## fluorite-type SrCl2 [Fm-3m], -2% biaxial strain in the (001) plane
GW (G0W0 from PBE) results
calculated band gap: 7.6 eV
experiment: unstrained SrCl2 (Fm-3m): band gap = 7.5 eV